| crystal | symmetry | case | functional | remark | result |
|---|---|---|---|---|---|
| K₂Hg₂AsSb | P3m1, trigonal | - | DFT-r2SCAN | - | cell parameter a 4.712 Å; c-axis lattice parameter 10.08 Å; calculated density 5.792 g cm⁻³; mean nearest-neighbour distance 3.024 Å; minimum interatomic distance 2.720 Å |
| Hf₂ZrNbN₄ | P6̄m2, hexagonal | substitutional W on the Zr site, substituted fraction x = 1/4 | DFT-PBEsol | - | D(E) averaged from about 0.4 eV below to about 0.4 eV above EF 0.345 states/eV per atom |
| CsNaTiO3 | Cmcm | Se substituting for O (6-fold site), 1 in 24 | DFT (LDA) | - | computed largest spacing between adjacent energy levels near the Fermi level 2.843 eV; computed occupied-unoccupied gap 2.843 eV |
| MgY₂SiO₆ | R3̄, rhombohedral | neutral Si vacancy, supercell size: 40 atoms | RS-DDH | - | computed largest spacing between adjacent energy levels near the Fermi level 4.787 eV; computed occupied-unoccupied gap 0.000 eV; cell spin magnetic moment 4 Bohr magnetons; highest spin moment of any atom 0.577 Bohr magnetons |
| TaFeRhZn | F4̄3m, cubic | (110) surface, 10.6 Å slab | DFT-PBEsol | - | net magnetic moment μ 0.14 μB/atom |
| strontium hexafluorogermanate | R3̄m, rhombohedral | (112̄0) surface, 10.7 Å slab | optB88-vdW | - | computed direct band gap 5.060 eV |
| IrSbAs | P2₁/c, monoclinic | (100) surface, 11.6 Å slab | DFT-HSE06 | - | electron affinity 4.74 eV |
| Ag₁₁AuSn₄ | Pm, monoclinic | two solute atoms near each other | DFT-HSE06 | doubtful | D(E) averaged from about 0.4 eV below to about 0.4 eV above EF 0.249 states/eV per atom |
| Ni₆AuAg₃InSn | P3m1, trigonal | - | DFT-HSE06 | - | formation energy per atom 0.13 eV atom⁻¹ |
| Rb2TcCl2I4 | C2/m | (110) surface, 6.1 Å film | DFT-r2SCAN | - | computed band gap Eg 0.00 eV |
| CaCdI4 | C2/m | sheet, 1 layer | TASK | - | ionisation energy 7.08 eV |
| CaYPd₅Ge₂ | P4/mmm, tetragonal | substitutional As on the Ge site, substituted fraction x = 1/8 | OFR2 | doubtful: it includes the strain energy of another functional's geometry | energy of substitution -0.23 eV |
| tin sesquisulfide | - | neutral Sn antisite on the S site (3-fold site) in a sheet, supercell size: 30 atoms | HISS | doubtful | computed largest spacing between adjacent energy levels near the Fermi level 0.636 eV; computed occupied-unoccupied gap 0.636 eV |
| CaNiIn₂ | - | (001) surface slab, thickness ≈ 8 Å, Cd substituted for the outermost In | DFT-PBEsol | - | mean nearest-neighbour distance 2.689 Å; thickness t measured between outermost atomic centres 6.625 Å; minimum distance d_min from a substitution site to any atom in the rest of the slab 2.642 Å |
| Fe5Ga | C2/m | In substituting for Ga, 1 in 4 | r²SCAN+rVV10 | - | D(E) averaged from about 0.4 eV below to about 0.4 eV above EF 0.555 states/eV per atom; spin polarisation near the Fermi level -41.89 %; cell spin magnetic moment 53.04 Bohr magnetons; highest spin moment of any atom 2.861 Bohr magnetons |
| Hg4S3Se | P3m1 | neutral S-on-Se antisite (site 2 of 2), 48-atom cell, from the pure elements | DFT (LDA) | doubtful: it includes the strain energy of another functional's geometry | defect formation enthalpy ΔHf -0.14 eV |